First-principles data

clean Mo(110), surface Mo atom (bonded to 10 Mo, and to 2 C of the adsorbate; 0.1 Å above the adsorbate-free surface's top heavy atom; one of 2 alike) beside intact adsorbed HfCp2Me2, adsorption density 0.89 nm⁻² by r²SCAN on r²SCAN+rVV10 geometries (remark: partly dissociated, with a bond stretched by over 18%; at best metastable, as a reacted form is lower) → Mo Bader charge (ground state) 0.25 e, q_Bader(Mo) with the core hole (hole charge included) -0.20 e
2H-molybdenum disulfide (#194), phosphorus–oxygen complex (P_S–O_S), 2H structure, lattice parameters fixed at measured values, net charge -1 by DFT-r2SCAN → average Bader charge of 3 Mo atoms 1.8 Å from the defect center 1.30 e, average Bader charge of 6 S atoms 3.4 Å from the defect center -0.65 e, average Bader charge of 6 S atoms 3.6 Å from the defect center -0.65 e
Si(111), with one OH on each top Si atom, Mo atom (in ClMoO2; bonded to 2 O and Cl, and to O of the surface) of the adsorbed product of the step O-H* + MoO2Cl2 → O-MoO2Cl* + HCl, coverage 0.87 per nm² by r²SCAN on r²SCAN+rVV10 geometries (remark: an idealized termination; the product may have lower forms; less sure, as electrons probably drifted into a level that the hole pulls down) → q_Bader(Mo) with the core hole (hole charge included) 2.19 e, Bader electrons gained by the adsorbate upon core-hole creation (overestimates the charge transfer) 0.82
TiN(111), with a full layer of O in the places of the next N, and H on one O in three, Mo atom (bonded to O and 4 Cl) of intact adsorbed MoOCl4, coverage 1.08 per nm² by r²SCAN on r²SCAN+rVV10 geometries (remark: an idealized termination; a bond of the surface opens) → Mo Bader charge (ground state) 1.79 e, q_Bader(Mo) with the core hole (hole charge included) 1.47 e, ground-state local spin moment of Mo 1.02 μB, Mo atomic spin moment (core-hole state) 1.70 μB, Bader electrons gained by the adsorbate upon core-hole creation (overestimates the charge transfer) 1.09